DFT results

Within DD-PBE0, a neutral Al vacancy (site 1 of 2) in Sc2Al3N5 (Imm2) (50-atom cell) is found to have a calculated energy gap between occupied and unoccupied states of 1.704 eV, a cell spin magnetic moment of 3 Bohr magnetons and a highest spin moment of any atom of 0.588 Bohr magnetons.

Within DFT-LDA, the (10-10) surface of D019 Ti3In (P63/mmc) (10.1 Å film) is found to have a work function Φ of 4.34 eV.

rhombohedral TiNbC (R3m, rhombohedral) was studied in DFT (PBEsol), where its N(E) within ~0.2 eV of EF equals 0.731 states/eV per atom and its Fermi velocity averaged over the Fermi surface equals 3.333 10⁵ m/s.

Na substituting for Zr in Zr2InN (P63/mmc) (1 in 16) was studied in r2SCAN+SOC, where its N(E) within ~0.4 eV of EF equals 0.348 states/eV per atom.

Within HSE06 hybrid DFT, platinum on the vanadium site (Pt_V) in tetragonal MgV2O4 (I41/amd, tetragonal) (substituted fraction x = 1/8) is found to have a substitutional energy of 7.29 eV.

Within N12, niobium on the scandium site (Nb_Sc) in tetragonal Sc2CoAl8 (P4/mmm, tetragonal) (substituted fraction x = 1/8) is found to have a N(E) within ~0.4 eV of EF of 0.352 states/eV per atom.

tetragonal TiVCrMn(110) surface (P4mm, tetragonal) (10.2 Å thin film) was studied in HSE12s (remark: doubtful: a missing or small moment may come from starting with too little spin, or none), where its N(E) within ~0.2 eV of EF equals 0.731 states/eV per atom.

Within PET-OMat-S (machine-learned potential), CoCu2Al (C2/m) is found to have a cell volume per atom of 12.0 Å³ per atom.